Calculated properties

## Li2AgPd (Fm-3m)
PET-MAD-S 1.6 (machine-learned potential) results
shear modulus (Hill average): 21.43 GPa
Young's modulus (Hill average): 57.69 GPa
elastic constant C11: 73.75 GPa
elastic constant C12: 56.96 GPa
elastic constant C44: 39.34 GPa
Poisson's ratio (Hill average): 0.346

## tetragonal ordered Sc0.5In0.5N (P4/mmm), +1% strain applied along the [110] axis
DFT-LDA results
remark: doubtful
hole mass (harmonic mean over directions): 0.560 m_e

## trigonal FeNiTe2 (P-3m1), under biaxial strain of -3.6% in the (11-20) plane, other dimensions fixed
DFT (PBE) results
calculated band gap: 0.00 eV

## alpha-Ag3VO4, under biaxial strain of -2.25% in the (001) plane, other dimensions fixed
DFT (PBEsol) results
mean electron effective mass: 1.14 electron masses

## Mg2Pb2As3P (R3m)
DFT (PBEsol) results
formation energy: -0.07 eV per atom

## monoclinic SnPdTe2S2 (P2/m)
r2SCAN meta-GGA results
density: 6.031 g/cm³
mean distance to the nearest neighbour: 2.606 Å
lattice constant a: 5.822 Å
lattice constant b: 3.823 Å
lattice constant c: 6.735 Å
β of the conventional cell: 90.89 °

## Ba2BiTaO6 (R-3)
DFT (PBEsol) results
lattice constant a: 6.088 Å
lattice constant c: 14.65 Å
density: 8.058 g/cm³
mean distance to the nearest neighbour: 2.174 Å
shortest distance from Ta to its first shell of neighbours: 1.996 Å
longest distance from Ta to its first shell of neighbours: 1.996 Å

## ZrTaTi2Si4 (Pmm2)
PET-MAD-S 1.6 (machine-learned potential) results
formation energy: -0.45 eV per atom